Sc2BGe2 (I4/mmm) | PBE | formation energy: -0.09 eV/atom
CrCsP2Se7 (C2), -0.5% [100] uniaxial strain | PBEsol | largest on-site spin moment: 3.279 Bohr magnetons
Ge4SnS3Te2 (I4mm) | SevenNet-l3i5 (machine-learned potential) (remark: without LO-TO splitting) | highest optical phonon frequency at Γ: 274 1/cm
ordered Cd0.5Zn0.5Se (P3m1) | optB88-vdW | volume: 26.7 Å^3/atom
Mn2PBr (P3m1) | LDA (VWN) | total DOS at the Fermi energy: 0.537 states/eV per atom | ⟨vF⟩: 1.901 10⁵ m/s | spin polarisation in the vicinity of the Fermi level: -37.45 % | largest on-site spin moment: 3.470 Bohr magnetons
Ni5Co6Rh (P3m1) | PBE | calculated energy band gap: 0.00 eV
purple plague (AuAl2) | PBE | formation energy: -0.44 eV/atom; vs experiment: formation enthalpy -30.2 kcal/mol (298 K)
Al3GaSc2N6 (Cm), (100) plane strained biaxially by -1% | PBE | longest center-to-vertex distance in the Al coordination polyhedron: 2.171 angstrom | perpendicular strain ε⊥ along the (100) normal: 0.417 %